DFT results

## ZrTiSn2S8 in P2/m
LDA results
density of states within about 0.4 eV of the Fermi level: 0.205 states/eV per atom

## MoC in P6_3/mmc, #194
PBE results
density of states within about 0.2 eV of the Fermi level: 0.375 states/eV per atom
mean Fermi velocity: 4.242 10⁵ m/s

## BeIBr in Ima2
PBEsol results
calculated band gap: 4.88 eV

## ordered Mg0.5Zn0.5Te in P3m1, #156, +1.2% biaxial strain in the (0001) plane
LDA results
hole mass (harmonic mean over directions): 0.305 m_e
energy relative to the unstrained cell: 2.204 meV/atom
mean in-plane stress, positive in tension: 0.953 GPa

## NaScNb2O6 in P4/mmm
PW91 results
volume: 12.6 Å³/atom

## WMoC in I-4m2, #119
PBEsol results
lattice constant a: 4.273 Å
lattice constant c: 7.990 Å
density: 13.29 g/cm³
mean distance to the nearest neighbour: 2.070 Å

## TiWRu2 in P4/mmm, #123
PBE results
remark: doubtful: it includes the strain energy of another functional's geometry
formation energy: -0.24 eV/atom

## ordered Sn0.25Si0.75C in P-43m, #215, -0.5% uniaxial strain along [111]
PBEsol results
calculated smallest direct gap: 1.741 eV